- Sc4SiSeS2 (space group P2/m): r2SCAN interband ε2 (3 eV) 6.8, interband ε2 (5 eV) 7.0
- La2PdZn5 (space group Cmcm): r2SCAN resistivity times mean free path along worst axis 31.4 ×10⁻¹⁶ Ω m²
- WMo5 (space group C2/m): r2SCAN nearest neighbours (Mo–Mo) 2.73 Å, nearest neighbours (W–Mo) 2.73 Å
- Y3Pd2Sn3 (space group Cmcm): r2SCAN states at the Fermi level 0.31 per eV per atom